Computed values

Rh(Me-amd)(CO)2 adsorbed on Rh(111) precovered with 10.2 H per nm², 1.57 nm² cell, Me-amd: N,N'-dimethylacetamidinate by rev-vdW-DF2 (remark: a ligand is bound by another atom than usual) => shortest bond from adsorbate Rh to surface Rh 2.62 Å, shortest bond from adsorbate N to surface Rh 2.17 Å, shortest bond from adsorbate C to surface Rh 1.95 Å, longest Rh-N bond length within the adsorbate 2.08 Å, longest C-N bond length within the adsorbate 1.47 Å, longest Rh-C bond length within the adsorbate 2.53 Å